Simulation summary

Task: estimate the r2SCAN+U result for AgNiNpO<sub>6</sub> (silver nickel neptunium oxide) (P-31c, #163).
Answer: volume 12 Å³/atom

Q: What does r2SCAN give for Al<sub>3</sub>GeIrSiY<sub>3</sub> (P-6, #174)?
A: The states at the Fermi level is 0.24 per eV per atom.

Task: estimate the r2SCAN result for TaNb<sub>2</sub>W<sub>5</sub> intermetallic (I4/mmm, #139).
Answer: colour CIELAB (L*) 78, colour CIELAB (a*) 3, colour CIELAB (b*) 1 and colour CIELAB (C*) 3

Task: estimate the r2SCAN shifted to the HSE06 gap + spin-orbit coupling result for Na2PbGeBr6 (R3).
Answer: refractive index at long wavelengths 2.15, electronic permittivity 4.64, refractive index at 589 nm 2.34, birefringence at long wavelengths 0.010, birefringence at 589 nm 0.007 and onset of direct absorption at 1 per μm 2.41 eV

Q: What does r2SCAN give for RhGa<sub>3</sub> intermetallic (Cmcm, #63)?
A: The elastic constant (C11) is 102 GPa, the elastic constant (C12) is 108 GPa, the elastic constant (C13) is 100 GPa, the elastic constant (C22) is 271 GPa, the elastic constant (C23) is 80.4 GPa and the elastic constant (C33) is 170 GPa.

Q: What does r2SCAN give for CaIrIn3 (Pnma)?
A: The states at the Fermi level is 0.49 per eV per atom.

Task: estimate the r2SCAN result for CASN (CaAlSiN<sub>3</sub>) (P2<sub>1</sub>, #4).
Answer: elastic constant (C11) 312 GPa, elastic constant (C12) 107 GPa, elastic constant (C13) 128 GPa, elastic constant (C22) 355 GPa, elastic constant (C23) 76.1 GPa and elastic constant (C33) 352 GPa

Q: What does r2SCAN give for Y3Fe2Ir4 (P-1)?
A: The magnetisation is 0.012 T and the spin polarisation at Fermi level is 9 %.